First-principles data

We ran r2SCAN+rVV10 with HSE06 band edges on a H-for-Se substitution (H_Se) in wurtzite CdSe (space group P63mc, No. 186) (in the growth that favours it most, with chemical potentials relative to the elements of -0.71 eV for H and -1.45 eV for Se) (remark: not checked against measurements) and found that its formation energy (charge +1, Fermi level at VBM) is 0.87 eV, its formation energy (charge -1, Fermi level at VBM) is 4.09 eV and its defect formation energy with E_F halfway between the VBM and CBM is 1.66 eV.

We ran r2SCAN with HSE06 band edges on a Na interstitial (Na_i) in rhombohedral ZnInGaO4 (space group R3m, No. 160) (in the growth that favours it most, with chemical potentials relative to the elements of -1.35 eV for Na) (remark: a lower state may be missing; not checked against measurements) and found that its formation energy (charge +1, Fermi level at VBM) is -1.05 eV and its defect formation energy with E_F halfway between the VBM and CBM is 0.47 eV.